Computed values

Calculations on AgBa in No. 62 with DFT-r2SCAN yield a mass density of 5.63 g/cm³, a signed distance to the hull of all other phases (positive above) of -21 meV atom⁻¹, an E<sub>coh</sub> of 2.72 eV atom⁻¹ and a density of states at the Fermi level of 0.66 per eV per atom. Experiment gives it a density of 5.68 g/cm³ (FeB type, X-ray diffraction).